Simulation summary

crystal & symmetry & case & method & remark & result \\
\hline
HfZrO4 & Pc, monoclinic & tungsten on the hafnium site next to strontium on the hafnium site, polar orthorhombic phase, Hf and Zr in alternate (001) planes, charge +1, spin 1/2, about C1 symmetry, nucleus: Zr with 7 O at 2.03 to 2.29 Å, 4.02 Å from the atom with the most spin & PBEsol on HSE06 geometries & this charge is never the stable one; the isotropic part is numerically unsure by about 3 MHz; the isotropic part lacks core polarization & ⁹¹Zr Fermi contact term A_iso -11.4 MHz \\
aqueous-phase scission of the silicon–nitrogen bond in Si(CH3)(NH2)2-NHSiH3 (a molecular model for SiCN) by the H2F3⁻ ion & - & 3 added explicit waters, c(etchant) = 1 mol/L, along the associative path & PBE0-D3(BJ)/SMD//B3LYP-D4 & this method missed its lab check; the change with temperature is unreliable; probably overstates the barrier, as another protonated group would leave first; ωB97M-V's Si-N barriers are far below those from measured etch rates & log10 k (Eyring, per bond, k in s⁻¹, 80 °C, 1 M etchant) 6.2 \\
amorphous indium-gallium oxide (1:1 In:Ga) & - & O atom (bonded to 2 In and 2 Ga at 1.94 to 2.25 Å), non-defective cell, melt-quench realization 8 & r2SCAN meta-GGA & such values missed their lab check; a learned potential made the glass; the sign means little, as η is near 1 & ¹⁷O quadrupole coupling C_Q (eQV_zz/h) -2.49 MHz; electric-field-gradient (EFG) asymmetry η 1 \\
diamond-cubic Ge & Fd-3m & Ga on Ge's site next to S on Ge's site, net spin 0 μB at charge +1 and 1 μB at charge 0 & HSE06 hybrid DFT & depends on the cell's size; from an extrapolated curve; such barriers missed their lab check, and real ones can be far lower & classical electron-capture energy barrier from the crossing of the configuration-coordinate curves, initial charge +1 0.32 eV \\
aqueous Si-N scission with F⁻ as the etching species (SiF3-NHBH2 cluster for SiBN) & - & 3 added explicit waters, c(etchant) = 1 mol/L, along the associative path & LC-ωPBE-D3(BJ)/SMD//B3LYP-D4 & this method missed its lab check; ωB97M-V's Si-N barriers are far below those from measured etch rates & overall free-energy barrier ΔG‡ (25 °C, largest climb from the reactants or any earlier minimum) 70.7 kJ/mol; log10 k (Eyring, per bond, k in s⁻¹, 25 °C, 1 M etchant) 0.4 \\
the reaction HfHCp(NH)Cl* → HfHCp(NH)* + Cl* on Hf/N-terminated HfN(100) & - & - & optB88-vdW//rev-vdW-DF2 & this method puts whole depositions too far uphill & energy change of the surface reaction, each species adsorbed on its own -0.01 eV \\
a single In adatom at a B step (with a triangular microfacet) of Ag(111) & - & - & RPBE & the same calculation in r2SCAN+rVV10 missed its lab check on metal adatoms & adsorption energy of the adatom attached to the step from the lower terrace, free-atom reference (negative = bound) -2.199 eV \\
aqueous cleavage of the Si-H bond of Si(OH)-H on an edge of a ten-atom cage cut from silicon and capped with H, as on a (100) face (a cluster model of silicon) by HF2⁻ with NH4⁺ & - & direct reaction with 1 M pre-associated etchant without forming an adduct, 3 extra explicit solvent waters & B3LYP-D4/C-PCM & this method missed its lab check & Gibbs free energy increase at 25 °C between the two points that define the ωB97M-V barrier 110.5 kJ/mol \\
amorphous indium gallium zinc oxide with an atomic ratio of In:Ga:Zn = 1:3:2 & - & O atom (bonded to 2 Ga and 1 Zn; 2.98 Å from the defect) at an O vacancy with one H 3.6 Å away (charge -1; as H on metal; the missing O was bonded to 1 Ga and 3 Zn; the metals nearest to the vacant site are Zn at 1.2 Å, Ga at 1.6 Å, Zn at 2.4 Å, Ga at 3.0 Å and Ga at 3.5 Å) & r2SCAN meta-GGA & not checked against measurements; a learned potential made the glass; metals trap two of the electrons, and in HSE06 such forms are almost never as stable as charge +1; without the cell's charged background, about 0.2 eV higher per unit of positive charge; with the core hole its sign may differ & initial-state O 1s core-level shift (CLS) from the mean O binding energy in the defect-free film -0.54 eV; defect-induced initial-state shift in the O 1s binding energy of the same atom 0.07 eV \\
freestanding (111)-oriented ZrO2 thin film 6 cation layers thick, cut from the ferroelectric orthorhombic Pca2_1 phase & - & Ps ∥ c, OH⁻-covered positive face and H⁺-covered negative face (1 each), 2 La on Zr and 1 V_O per 46 Å² cell, dopants in the surface cation layer under the H⁺ & one-shot HSE06 on r²SCAN+rVV10 orbitals and geometries & not checked against measurements; includes a lasting rearrangement of the host & reaction energy for La doping that consumes hexagonal La2O3 and yields monoclinic ZrO2 -0.747 eV per La \\
rocksalt MgO & - & titanium on the magnesium site next to scandium on the magnesium site, charge 0, spin 3/2, about C2v symmetry, nucleus: Ti with 6 O at 2.17 to 2.23 Å, part of the defect and with the most spin & HSE06 hybrid DFT & transition-metal guests' couplings missed their lab check; much of the isotropic part may be the PAW potential's error; the orbital term is left out, and may be large & isotropic hyperfine parameter a for ⁴⁷Ti 24.6 MHz \\
the reaction Si3H8* → SiH3SiHSiH3* + H* on Si-terminated NiSi2(111) precovered with 15.6 Ni per nm² & - & 1.15 nm² cell & optB88-vdW//rev-vdW-DF2 & the same calculation in rev-vdW-DF2 missed its lab check on clean surfaces' barriers; an adsorbate has partly split; it may split as it lands; the barrier may be far too high, as the path may not begin at the reactant's lowest pose; the top lies below the separated reactants or products & activation energy from the adsorbed reactant 0.41 eV \\